First-principles data

TlO₃Cl (R3m, no. 160)
functional: DFT (LDA)
volume: 15.0 Å³ per atom

Sb4S2SeTe3 (Cm), sheet, 2 layers
functional: rVV10
remark: doubtful
ionization energy: 6.06 eV

TaIrAl (P-62m, no. 189), (10-10) face, 6.4-Å-thick slab
functional: DFT-PBEsol
density of states within about 0.2 eV of the Fermi level: 0.863 states/eV per atom

ScZr₅Ru₄ (P4/mmm, no. 123), (101) face, 12.7-Å-thick slab
functional: SG4
computed band gap: 0.00 eV

Ti₄Fe₃RuAl₈ (P-43m, no. 215)
functional: DFT-PBEsol
volume: 13.5 Å³ per atom

CdHgTe₂ (P3₁21, no. 152), lithium dopant on a mercury site (Li_Hg), 1/9 substitution
functional: TASK
computed widest gap near the Fermi level: 1.422 eV
computed gap between filled and empty levels: 0.000 eV

Sn3TeSe3 (P21/m), (001) surface, 11.6 Å film
functional: DFT-r2SCAN
remark: doubtful
density of states within about 0.2 eV of the Fermi level: 0.456 states/eV per atom

Ba₂O (P4/nmm, no. 129), (100) face, 10.1-Å-thick slab
functional: DFT-HSE06
remark: doubtful
density of states within about 0.2 eV of the Fermi level: 0.663 states/eV per atom

IrPtSn₄ (P4/mmm, no. 123)
functional: DFT-PBEsol
lowest optical phonon at the zone centre (negative if imaginary): 84.71 cm⁻¹

ZrCu2Ga (P63/mmc), (10-10) surface, 3.6 Å film
functional: DFT (LDA)
work function: 4.10 eV

NbFe4Rh (F-43m), Mo substituting for Nb, 1 in 4
functional: DFT-r2SCAN
remark: doubtful
density of states within about 0.4 eV of the Fermi level: 0.864 states/eV per atom
spin polarisation near the Fermi level: -46.53 %
net spin moment of the cell: 38.87 μB
largest spin moment on one atom: 2.646 μB

MgYPt₂ (P4/mmm, no. 123), (110) face, 7.3-Å-thick slab
functional: TM
work function: 3.83 eV